Computed values

MACE-MPA-0 (machine-learned potential) gives cubic Ti4LiNaO8 [F-43m] a heat of formation of -2.9 eV/atom.
PET-OMat-S (machine-learned potential) predicts that Fe2PtNi [Pmm2] has a Voigt–Reuss–Hill shear modulus of 79.76 GPa, a Hill-averaged Young's modulus of 205.0 GPa, a Poisson's ratio from the Hill-averaged bulk and shear moduli of 0.285, a longitudinal sound velocity vl (polycrystalline) of 4.704 km/s, a transverse elastic wave velocity in the polycrystal of 2.579 km/s and a θD from elastic constants of 367.4 K.
DFT-PBEsol gives WP [P-6m2] a D(E) averaged from about 0.2 eV below to about 0.2 eV above EF of 0.384 states/eV per atom and an average band velocity magnitude at EF of 6.815 10⁵ m/s.
DFT-PBEsol gives monoclinic In2Ag3Ni3 [Pm] a cell volume per atom of 15 Å³/atom.
SevenNet-l3i5 (machine-learned potential) predicts that Pd3PtGe2Sn2 [Pm] has a bulk modulus K of 108 GPa.
BLYP gives hexagonal SnAu4Ag [P-6m2] a heat of formation of 0.0 eV/atom.
PET-OMat-S (machine-learned potential) gives tetragonal Al2Cu4NbTi [P4/mmm] an elastic constant C44 of 83.31 GPa.
MACE-MPA-0 (machine-learned potential) gives cubic scandium monoantimonide (ScSb) [Fm-3m] (same cell size and shape as ScSe) a bulk modulus K of 153 GPa.
DFT-PBE predicts that monoclinic Ga3LuO6 [Cm] ((010) in-plane biaxial strain of +2.4%, no out-of-plane cell relaxation) has an E_strain of 12.69 meV/atom and a direction-averaged in-plane stress σip (positive for tension) of 7.002 GPa.
DFT-r2SCAN gives double perovskite strontium nickel molybdate [I4/m] (+3% strain applied along the [100] axis) (remark: doubtful) a hole effective mass mh* harmonically averaged over directions of 0.681 m₀.
DFT-r2SCAN predicts that tetragonal zirconium orthosilicate (ZrSiO4) [P4/nbm] ([100]–[001] shear strain: +1.5%) has a theoretical minimum direct band gap of 3.901 eV.
DFT-r2SCAN gives trigonal Al3CuPt [P3m1] (-1% equibiaxial strain in (0001)) a theoretical band gap of 0.0 eV.